Calculated properties

1. tetragonal AgPdY₂ in No. 123: rev-vdW-DF2 average volume per atom 22.3 A^3/atom
2. orthorhombic Ti₃TaSi₈ in No. 21: r2SCAN meta-GGA near-Fermi-level density of states (DOS, window half-width ≈ 0.4 eV) 0.267 states/eV per atom, maximum phonon frequency at Γ (simulation cell) 436.1 cm^-1, ΔH_mix relative to TiSi₂ (Fddd) and TaSi₂ (Fddd) -15.71 meV/atom
3. trigonal InCaSiH in No. 156: r2SCAN meta-GGA hole effective mass m_h* harmonically averaged over directions 0.534 m₀
4. orthorhombic ordered AuTe₀.₅Se₀.₅ in No. 36: DFT (PBEsol) heat of formation 0.06 eV per atom